DFT results

Compound  Functional  Hole barrier from KNbO3 into La0.5Y0.5ScO3 [eV]  Calculated energy gap of KNbO3 [eV]  Calculated energy gap of La0.5Y0.5ScO3 [eV]
KNbO3/La0.5Y0.5ScO3 on KNbO3(001)  a dielectric-dependent hybrid+SOC  0.190  2.89  6.31